Simulation summary

Q: What does HSE06 ΔSCF on r2SCAN+rVV10 geometries give for a surface Zn atom (bonded to 2 O, and to C of the adsorbate; 2.9 Å below the adsorbate-free surface's top heavy atom) beside intact adsorbed hexafluorobutadiene on bare, unpassivated amorphous InGaZnO4 (surface coverage 0.86 nm⁻²) (remark: its lab check passed, but had no case like this; one small patch, and a learned potential made the glass; its calibration, in a metal, may not carry over; a bond of the surface opens)?
A: The Zn 2p3/2 XPS peak position on a binding-energy scale zeroed at the adsorbate-free surface's vacuum level and calibrated with one measured line is 1027.75 eV.

Task: estimate the RPBE on rescaled rev-vdW-DF2 geometries result for F in place of one Rh atom 2.3 Å below the Al/Rh-terminated RhAl(110) surface (F relaxes off the site) (remark: the same calculation in rev-vdW-DF2 missed its lab check on pure metals; metastable, as the impurity lies over 1 eV lower away from the site).
Answer: energy to replace one rhodium atom with fluorine, referred to gaseous HF less half a molecule of H2 and to solid rhodium 2.89 eV and E_segr from a like site at 4.3 Å depth to this site (negative if exothermic) -0.55 eV

Task: estimate the r2SCAN+rVV10//rev-vdW-DF2 result for the reaction CH2CHCH2O* → CH2CHCHO* + H* on Rh(111) (remark: not checked against measurements; the slab's lower magnetic state isn't used).
Answer: reaction energy with each species adsorbed separately -0.76 eV

Q: What does optB88-vdW//rev-vdW-DF2 give for the reaction Si3H8* → SiH3SiHSiH3* + H* on Si-terminated C54-TiSi2(111) precovered with 10.3 Cl per nm² (1.36 nm² cell) (remark: the same calculation in rev-vdW-DF2 missed its lab check on clean surfaces' barriers; the surface itself rearranges; the layer rearranges into a lower form than its reference; an adsorbed state may be short-lived; it may split as it lands; the layer has a lower arrangement that the search missed; counts from the reactant's rearranged layer; the top may be too high, as its layer is in a higher form than the reactant's; may include a further rebuilding of the surface)?
A: The activation energy from the adsorbed reactant is 2.09 eV.

Q: What does one-shot HSE06 on r2SCAN+rVV10 orbitals and geometries give for a free-standing (001) film of 6 cation layers cut from antipolar orthorhombic (Pbca) HfO2 (indexed on a 10.0 × 5.2 × 5.0 Å cell, at -3% biaxial strain, bare) (remark: not checked against measurements; the k-mesh can miss a band edge)?
A: The IP (average of both sides) is 7.76 eV, the EA (average of both surfaces) is 2.85 eV and the calculated Eg (counting any surface states) is 4.9 eV.

Q: What does DFT-r2SCAN give for the 180° domain wall on (010) in polar orthorhombic (Pca21) ZrO2 (with the tetragonal pattern reversed and the polar layers in register, which is locally Pbca, strained across the polar axis by +1.5% along a and 0% along b) (remark: not checked against measurements)?
A: The domain wall energy is 9.7 mJ/m², the areal energy barrier for the whole domain wall to move by one step, oxygen not leaving its cation tetrahedron is 552.0 mJ/m² and the polarisation change across the wall, with oxygen remaining in its cation tetrahedron is 95.9 μC/cm².

Q: What does r2SCAN with HSE06 band edges give for Ta-site Pt (PtTa) in B-tantalum pentoxide [#15] (optimal growth conditions for doping, Pt at 0 eV and Ta at -8.07 eV on a chemical-potential scale where the pure elements are 0) (remark: not checked against measurements)?
A: The defect formation energy at the valence band maximum (q = +2) is 0.10 eV, the defect formation energy at the valence band maximum (q = +1) is 1.06 eV, the defect formation energy at the valence band maximum (q = 0) is 2.24 eV, the defect formation energy at the valence band maximum (q = -1) is 3.76 eV, the defect formation energy at the valence band maximum (q = -2) is 7.38 eV and the defect formation energy at the valence band maximum (q = -3) is 11.22 eV.

Task: estimate the DFT-r2SCAN result for an O atom (bonded to 3 In; 3.33 Å from the defect) at interstitial H (charge -1; as H on metal; nearest metals Zn at 1.7 Å, In at 1.9 Å, In at 3.0 Å, In at 3.3 Å and Ga at 3.4 Å) in amorphous In-Ga-Zn-O (In:Ga:Zn = 3:1:1) (remark: such values missed their lab check; a learned potential made the glass; usually not the lowest form at this charge).
Answer: ¹⁷O C_Q 5.70 MHz and EFG asymmetry parameter η 0.32

Q: What does DFT-HSE06 give for a Ga dangling bond (backed by three N) near the interface of SiO2 on the polar faces of Al0.25Ga0.75N (0.6 Å into the Al0.25Ga0.75N from interface 1, the metal face, (0001), of Al0.25Ga0.75N against SiO2, total charge 0, reaction: among the atoms of Ga• + HF, a step that breaks O-H and forms O-H) (remark: one path at one site in one model; the reactants have a lower arrangement; not checked against measurements)?
A: The initial-state energy, EIS, with the lone neutral dangling bond and HF in the gas phase as the energy zero is -0.83 eV.

Q: What does DFT-HSE06 give for Zn-site Ce (CeZn) in B4 zinc oxide (remark: less sure for a partly filled d or f shell; the host's gap may be too narrow; not checked against measurements)?
A: The (+2/+1) thermodynamic transition level above the valence band edge is 1.38 eV and the (+2/+1) thermodynamic transition level below the conduction band edge is 1.17 eV.

Task: estimate the transition-state theory on r2SCAN+rVV10 result for the reaction Hf(OtBu)4 → C16H35HfO4* + H* (by C-H scission; Hf(OtBu)4 = tetrakis(tert-butoxo)hafnium) at a full inhibitor layer of pyridine (bound by pyridine → pyridine*; 2.5 per nm²) on bare ruthenium(0001) (1.57 nm² supercell, gas pressure 10 Pa) (remark: not checked against measurements; the inhibitors move aside, over an unknown barrier; with estimated vibrations).
Answer: Arrhenius activation energy of the reaction from the adsorbed state at 250 °C 1.47 eV, log10 of the first-order pre-exponential factor for reaction of the adsorbed species in s⁻¹ at 250 °C 11.4, log10 of the rate constant from the adsorbed state in s⁻¹ at 250 °C -2.8, log10 kr (reverse reaction, kr in s⁻¹) at 250 °C 5.1 and log10 of the fraction of impinging molecules that react at 250 °C -12.9

Task: estimate the optB88-vdW//r2SCAN+rVV10 result for the reaction N-H* + MoCl5 → N-MoCl4* + HCl at a full inhibitor layer of pinacolborane (bound by HBpin + H* → BC6H12O2* + H2; 1.7 per nm²) on amorphous Si3N4 with 4.3 NH2 and 4.3 NH per nm² (1.16 nm² cell) (remark: not checked against measurements; its edge-sharing tetrahedra may be unusually reactive; one patch of a glass that a learned potential made; the slab has a lower form).
Answer: ΔETS (vs. separated reactants) -0.09 eV, transition-state energy relative to the adsorbed state 1.01 eV and inhibitor-induced shift in transition-state energy (inhibited minus uninhibited surface, each at its best site) 0.93 eV

Q: What does r2SCAN on r2SCAN+rVV10 geometries give for one Ne atom in amorphous SiO2 of ordinary density, built by bond switching (at one cell's bottleneck, centred 2.52 Å from the nearest atom of the undisturbed glass, closest contact Ne to O 2.59 Å) (remark: the same calculation in r2SCAN+rVV10 missed its lab check on average over such films; the glass is a bond-switching model)?
A: The bottleneck energy of the easiest permeation path through the glass, relative to the permeant in vacuum is 0.08 eV and the migration energy Em (deepest site to the peak of the lowest-barrier path across the glass) is 0.14 eV.

Q: What does rev-vdW-DF2 give for adsorbed PH3 on bare Mo(110) (undissociated, 0.89 molecules/nm²) (remark: at best metastable, as a reacted form is lower in r2SCAN+rVV10)?
A: The shortest bond length between an P atom of the adsorbate and an Mo atom of the surface is 2.88 Å.

Q: What does r2SCAN+rVV10 give for the removal of one surface atom as GaCl3(g) on GaAs (110) surface, bare before adsorption, with 3.0 × 10¹⁴ Cl atoms/cm² adsorbed (1.35 nm² supercell) (remark: not checked against measurements; a rebuilt layer, which a real surface needn't reach; an upper bound)?
A: The E_removal (easiest site found, any ligands from the surface) is 4.24 eV.

Q: What does r2SCAN+rVV10 + harmonic transition-state theory on rescaled rev-vdW-DF2 geometries and vibrations give for inward transport of fluorine atoms at the (111)-oriented copper surface (F at 2.0 at./nm², from its strongest binding site on the surface to its strongest within 2.15 Å below it) (remark: not checked against measurements)?
A: The log₁₀(k/s⁻¹) at 200 °C is -19.0, the log₁₀(k/s⁻¹) at 300 °C is -13.5 and the log₁₀(k/s⁻¹) at 400 °C is -9.7.

Q: What does ωB97M-V/C-PCM//B3LYP-D4 give for the Ge-Ge bond oxidation by aqueous H2O2 in wet etching of germanium (modeled as a GeH(OH)2-GeH3 cluster) (1 M etchant, +3 explicit H2O, multi-step oxidation) (remark: this method missed its lab check; in ωB97M-V/SMD it lies below a neighboring minimum, so is no barrier from that side)?
A: The relative Gibbs free energy of TS1 (Ge-O bond forming and 2 H transfers, 25 °C, separated reactants set to zero) is 82.8 kJ/mol.

Task: estimate the r2SCAN+rVV10 result for the reaction O-H* + InMe3 → O-InMe2* + CH4 (first ligand exchange) on (0001)-oriented α-Al2O3 with a hydroxylated surface, 15.3 bridge-bonded OH per nm² (1.37 nm² supercell) (remark: this method missed its lab check on barriers).
Answer: forward reaction barrier from the adsorbed state 1.01 eV, relative energy of the transition state (zero = separated reactants) -0.28 eV and barrier for the back reaction of the adsorbed products 1.49 eV

Task: estimate the PBE0-D3(BJ) on r2SCAN+rVV10 geometries result for one H2 molecule in Si40O70 model of amorphous SiOₓ with x = 1.75 (min.-energy site, 1 cell, d(center–nearest atom) = 3.07 Å in pristine glass, min. contact d(H···O) = 2.85 Å) (remark: not checked against measurements; the glass is a bond-switching model).
Answer: E(host + dissolved gas) − E(host) − E(free gas) -0.15 eV

Q: What does r2SCAN with semicore states give for a Zn atom (bonded to 5 O at 1.97 to 2.22 Å) in amorphous In-Ga-Zn oxide (In:Ga:Zn = 2:1:2) (defect-free, quenched sample 3) (remark: such values missed their lab check; a learned potential made the glass; the sign means little, as η is near 1)?
A: The ⁶⁷Zn quadrupole coupling C_Q (eQV_zz/h) is -20.5 MHz.

Task: estimate the transition-state theory with Eckart tunneling on PW6B95-D3(BJ)//ωB97X-D3(BJ) result for the oxidative addition Pt(CH3)2(CO)2(g) + HCl(g) → PtH(CH3)2Cl(CO)2(g) (remark: the same calculation in ωB97M-V missed its lab check on rates; may be far slower at low pressure).
Answer: log₁₀[k∞(100 °C)/(cm³ molec⁻¹ s⁻¹)] -37.2, log₁₀[k∞(200 °C)/(cm³ molec⁻¹ s⁻¹)] -32.2, log₁₀[k∞(300 °C)/(cm³ molec⁻¹ s⁻¹)] -28.8 and log₁₀[k∞(400 °C)/(cm³ molec⁻¹ s⁻¹)] -26.5

Task: estimate the harmonic transition-state theory on rev-vdW-DF2 result for the reaction CH3Cl* → CH3* + Cl* on Si-terminated hexagonal MoSi2(10-11) (remark: this method missed its lab check on barriers).
Answer: log10 of the forward rate constant in s⁻¹ at 200 °C 1.6, log10 of the forward rate constant in s⁻¹ at 300 °C 3.3, log10 of the forward rate constant in s⁻¹ at 400 °C 4.5, 300 °C reverse rate constant per site at unit coverages, log10(k/s⁻¹) -11.3 and base-10 logarithm of the reactive sticking coefficient at 300 °C -8.3

Q: What does r2SCAN (VASP) give for substitutional Sn on the Si site at the (111) intrinsic stacking fault in cubic silicon [#227] (charge state 0)?
A: The relaxation volume at a bulk-like site far from the fault plane is 11.6 Å^3.

Task: estimate the DFT-r2SCAN result for an O atom (bonded to 1 In, 1 Ga and 1 Zn; 2.67 Å from the defect) at an O vacancy (charge +2; the missing O was bonded to 2 In, 1 Ga and 1 Zn; nearest metals In at 2.0 Å, Zn at 2.3 Å, Ga at 2.3 Å, In at 2.7 Å and In at 3.4 Å) in amorphous In-Ga-Zn-O (In:Ga:Zn = 4:2:3) (remark: not checked against measurements; a learned potential made the glass; the structure isn't a minimum in HSE06; without the cell's charged background, about 0.2 eV higher per unit of positive charge; with the core hole its sign may differ).
Answer: O 1s binding energy shift in the initial-state approximation, relative to the O mean in the pristine film -0.04 eV and initial-state O 1s core-level binding energy shift relative to the same atom in the defect-free structure 0.05 eV